Simulation summary

With r²SCAN, we obtain for tetragonal Sr5Pd2Sn [No. 140] a zz component of the Pd electric-field-gradient tensor in its principal axis system of -7.01 ×10²¹ V/m², an electric field gradient asymmetry η at the palladium nucleus of 0.04, a Pd quadrupolar coupling magnitude of 112 MHz, a position of the highest-frequency peak in the palladium NQR spectrum of 33.5 MHz, a zz component of the Sn electric-field-gradient tensor in its principal axis system of 1.23 ×10²¹ V/m² and an electric field gradient asymmetry η at the tin nucleus of 0.00. Calculations on orthorhombic Fe3Al (triiron aluminide) [No. 71] with r2SCAN + SOC yield a μ_orb of Al (spins ∥ a) of -0.003 μB and an orbital magnetic moment of aluminum with spins along the b axis of -0.001 μB. With r²SCAN, we obtain for tetragonal Hf2FeCoIr2In2 [No. 115] a N(EF) of 0.30 per eV per atom. Calculations on monoclinic Sr8RhAgAu2 [No. 10] with r²SCAN yield a zz component of the Au electric-field-gradient tensor in its principal axis system of -2.23 ×10²¹ V/m², an electric field gradient asymmetry η at the gold nucleus of 0.20, an Au quadrupolar coupling magnitude of 29.5 MHz and a position of the highest-frequency peak in the gold NQR spectrum of 14.9 MHz. With r2SCAN+rVV10 with HSE06 band edges, we obtain for AlGaAs2 (001) [zincblende (100)] with a MnPt (001) overlayer (remark: this method failed a lab check: a barrier's change between two metals on one substrate) an n-type Schottky barrier height of 1.32 eV and a p-type Schottky barrier height of 0.43 eV. Calculations on Hf4IrAs [P4/mcc] with r²SCAN yield a zz component of the Ir electric-field-gradient tensor in its principal axis system of -20.9 ×10²¹ V/m² and an electric field gradient asymmetry η at the iridium nucleus of 0.00. Calculations on a Mn dopant on a Pt site in orthorhombic PtF4 (platinum tetrafluoride) [No. 43] (at the defect's most favorable μ limit) with r2SCAN with HSE06 band edges yield a defect formation energy of the 0 charge state for EF at the valence band edge of 0.03 eV and a defect formation energy of the -1 charge state for EF at the valence band edge of 3.00 eV. Calculations on tetragonal Li2AuSn2 [No. 141] with r²SCAN yield a zz component of the Au electric-field-gradient tensor in its principal axis system of 0.54 ×10²¹ V/m² and an electric field gradient asymmetry η at the gold nucleus of 0.00. With r²SCAN, we obtain for orthorhombic Ca2NbO4 [No. 55] a zz component of the Nb electric-field-gradient tensor in its principal axis system of -4.06 ×10²¹ V/m², an electric field gradient asymmetry η at the niobium nucleus of 0.90, a Nb quadrupolar coupling magnitude of 31.4 MHz and a position of the highest-frequency peak in the niobium NQR spectrum of 4.87 MHz. Calculations on CaCoO(AsO4) [P212121] with r2SCAN+U yield a me* along a of 4.7 m_0. With r2SCAN + SOC, we obtain for tetragonal CoNi2AuN [No. 123] a magnetic anisotropy energy density of 3.17 MJ/m³, a magnetocrystalline energy of 1.1 meV per magnetic atom, an anisotropy field of 16 T, a magnetic hardness parameter κ of 4.02 and an upper bound on (BH)_max of 49 kJ/m³. With r²SCAN, we obtain for triclinic Cu2InAlSeS3 [No. 1] an RMS atomic displacement (Cu, a axis, 298 K) of 0.128 angstrom, a √⟨u_b²⟩ of Cu at 298 K of 0.131 angstrom, a root-mean-square displacement of copper along the c axis at 298 K of 0.127 angstrom, an RMS atomic displacement (In, a axis, 298 K) of 0.103 angstrom, a √⟨u_b²⟩ of In at 298 K of 0.102 angstrom and a root-mean-square displacement of indium along the c axis at 298 K of 0.102 angstrom. With r²SCAN, we obtain for rhombohedral Ba8Pd4Pt [No. 166] a zz component of the Pt electric-field-gradient tensor in its principal axis system of 3.14 ×10²¹ V/m² and an electric field gradient asymmetry η at the platinum nucleus of 0.00. Calculations on Au-197 Mossbauer data on tetragonal Au4Zn5 [No. 139] with r²SCAN yield a ΔEQ(Au) of -0.15 mm/s, a zz component of the Au electric-field-gradient tensor in its principal axis system of -1.24 ×10²¹ V/m² and an electric field gradient asymmetry η at the gold nucleus of 0.93. Calculations on a Si self-interstitial in barium tetragermanate-type BaSi4O9 [No. 150] with r2SCAN with HSE06 band edges yield a ΔEb (classical, nonradiative hole capture, q = +3) of 0.18 eV. With r²SCAN, we obtain for Yb3Si5/InAs (001) a γ_int of 0.30 J/m^2. Calculations on tetragonal Ni4AuGa3 [No. 123] with r²SCAN yield an Au quadrupolar coupling magnitude of 127 MHz and a position of the highest-frequency peak in the gold NQR spectrum of 63.3 MHz. Calculations on MnGe [P213] with r2SCAN + SOC yield a Mn orbital moment for magnetization along [0 1 0.62] of 0.016 μB and a μ_orb of Mn (spins ∥ a) of 0.014 μB. With r2SCAN + SOC, we obtain for tetragonal ScMnSi [No. 129] a magnetic anisotropy energy density of 0.087 MJ/m³ and a magnetocrystalline energy of 0.027 meV per magnetic atom. With r²SCAN, we obtain for Os-189 Mossbauer data on cubic U4Os7Ge6 [No. 229] an average isomer shift relative to a ¹⁸⁹Ir source of -0.15 mm/s. With r²SCAN, we obtain for tetragonal Mg2B25 [No. 118] a net spin moment of 0.00 μB/atom. With r²SCAN, we obtain for HfRhIrSn [I-4m2] a zz component of the Hf electric-field-gradient tensor in its principal axis system of -8.92 ×10²¹ V/m², a Hf quadrupolar coupling magnitude of 727 MHz and a position of the highest-frequency peak in the hafnium NQR spectrum of 156 MHz. With r²SCAN, we obtain for a neutral C monovacancy in 8H-silicon carbide (C-rich growth, 2b site at fractional coordinates 1/3, 2/3, 0.22) a change in total magnetic moment of 0.0 μB. With r²SCAN, we obtain for tetragonal LaY2Mg [No. 99] an avg. Bader vol. (La) of 35.9 Å^3, an avg. Bader vol. (Y) of 30.6 Å^3 and an avg. Bader vol. (Mg) of 30.8 Å^3.